Compound & Symmetry & Case & Theory & Remark & Surface energy [J/m2] \\
\hline
AgLiC2 & P-6m2 & (11-20) surface, 9.4 Å slab & optB88-vdW & doubtful: it includes the strain energy of another functional's geometry & 0.4 \\